Calculated properties

When Fe<sub>2</sub>TlCs<sub>3</sub>Cl<sub>8</sub> (C2) is calculated with r2SCAN+U+rVV10, the electrons per atom (filled shells, Cs 5p) is 6.0, the band centre from the valence band top (filled shells, Cs 5p) is -7.32 eV, the electrons per atom (filled shells, Tl 6s) is 1.9, the band centre from the valence band top (filled shells, Tl 6s) is -3.67 eV, the electrons per atom (filled shells, Tl 6p) is 0.8 and the electrons per atom (filled shells, Fe 3d) is 6.2.
We ran r2SCAN+rVV10 on La<sub>3</sub>SrBa<sub>4</sub>Te<sub>8</sub> (R-3m) and found that its interband ε2 (3 eV) is 2.8 and its interband ε2 (5 eV) is 7.1.
When Zn<sub>3</sub>Ni<sub>12</sub>Nb (P4/mmm) is calculated with r2SCAN (remark: metallic, and in good metals electrons carry most of the heat), the bulk over shear modulus is 2.28, the longitudinal sound speed is 5.91 km/s, the transverse sound speed is 3.11 km/s, the mean sound speed is 3.48 km/s, the Debye temperature is 462 K and the minimum lattice thermal conductivity is 1.3 W/(m K).
When Rb<sub>2</sub>GeBr<sub>5</sub>Cl (I4mm) is calculated with r2SCAN+rVV10, the electrons per atom (filled shells, Rb 4p) is 6.0, the band centre from the valence band top (filled shells, Rb 4p) is -9.31 eV, the electrons per atom (filled shells, Ge 4s) is 1.2, the band centre from the valence band top (filled shells, Ge 4s) is -8.97 eV, the electrons per atom (filled shells, Ge 4p) is 2.1 and the electrons per atom (filled shells, Br 4p) is 5.4.